{"compound": "the gas-phase ligand exchange Ti(CH3)3I + Al(CH3)3 → Ti(CH3)4 + Al(CH3)2I", "method": "ωB97X-D3(BJ)", "Ti-C distance (new bond in the first product) [Å]": 2.06, "Ti-C Mayer bond order (new bond in the first product)": 1.09, "Hirshfeld charge on the Ti in the first product [e]": 0.56, "Al-I distance (new bond in the second product) [Å]": 2.47, "Al-I Mayer bond order (new bond in the second product)": 1.13, "Hirshfeld charge on the Al in the second product [e]": 0.53}
{"compound": "post-reaction complex of the ligand exchange Ti(CH3)Cl3 + Al(C2H5)3 → Ti(C2H5)Cl3 + Al(C2H5)2(CH3) in the gas phase", "system": "S = 0", "method": "ωB97X-D3(BJ)", "Ti-C distance (bond that the reaction breaks) [Å]": 5.29, "Ti-C Mayer bond order (bond that the reaction breaks)": 0.00, "Al-C distance (bond that the reaction breaks) [Å]": 4.10, "Al-C Mayer bond order (bond that the reaction breaks)": 0.00, "Ti-C distance (bond that the reaction forms) [Å]": 2.00, "Ti-C Mayer bond order (bond that the reaction forms)": 1.17}
{"compound": "reactant complex of the gas-phase ligand exchange Ti(CH3)2Cp2 + AlCl3 → Ti(CH3)2CpCl + AlCpCl2", "system": "S = 0", "method": "ωB97X-D3(BJ)", "Ti-C distance (bond that the reaction breaks) [Å]": 2.34, "Ti-C Mayer bond order (bond that the reaction breaks)": 2.12, "Al-Cl distance (bond that the reaction breaks) [Å]": 2.13, "Al-Cl Mayer bond order (bond that the reaction breaks)": 1.10, "Ti-Cl distance (bond that the reaction forms) [Å]": 5.00, "Ti-Cl Mayer bond order (bond that the reaction forms)": 0.00}